Mg₅InRhSn₁₁O₃₀ (space group Cm) was studied in HSE06 hybrid DFT, where its formation energy per atom equals -1.82 eV atom⁻¹.
TlCuO₂ (space group Cmcm) was studied in r²SCAN+rVV10, where its G equals 13 GPa and its Young modulus equals 35 GPa.
a Pt₈Cu₇In₃(100) slab (space group Cmmm) was studied in r²SCAN+rVV10, where its surface energy γ equals 1.94 J/m².
LaGaTe₂ (space group R-3m) was studied in HSE06 hybrid DFT, where its calculated bandgap equals 0.88 eV.
Within DD-r²SCANH with spin-orbit coupling, SbAsSeS2 (space group Pnma) is found to have a difference between the lowest direct and fundamental band gaps (E_dir − E_g) in DD-r2SCANH of 0.02 eV.
Y₇Cu₃Te₁₂ (space group P1) was studied in r²SCAN+rVV10, where its calculated bandgap equals 0.66 eV.
Within r²SCAN+rVV10, YSc3Rh4Te4 (space group P-43m) is found to have a crystal density of 7.56 g/cm3, an energy relative to competing phases of 12 meV per atom and an atomisation energy per atom of 5.39 eV atom⁻¹.
Within r2SCAN meta-GGA, a MnCo₂Sn₃(001) slab (space group Cmmm) (remark: on the MnCo2Sn side of (001), O next to Mn, H to Co and Mn) is found to have a r2SCAN H₂O* dissociation barrier of 0.83 eV, a ΔE‡_diss from H₂O(g) (r²SCAN) of 0.32 eV and a r2SCAN transition-state energy for H₂O dissociation of 0.32 eV.
Within HSE06 hybrid DFT, Rb6Al3H4F11 (space group Pmm2) is found to have a calculated bandgap of 6.89 eV.
Ti4Ir2N3 (space group P-3m1) was studied in r2SCAN meta-GGA, where its net spin moment equals 0.00 Bohr magnetons per atom.
Within the study of doping limits (r²SCAN, against HSE06's band edges), Ga₂GeTe (space group I-42d) is found to have a depth of the n-type pinning level below the bottom of the conduction band of 0.29 eV, an E_pin(p-type) − E_VBM of -0.15 eV and a lower of the two doping limits, each measured into the gap from its band edge of -0.15 eV.
Within r²SCAN+rVV10, SnMoO₄F₂ (space group P-1) is found to have a crystal density of 5.42 g/cm3, an energy relative to competing phases of 131 meV per atom and an atomisation energy per atom of 4.93 eV atom⁻¹.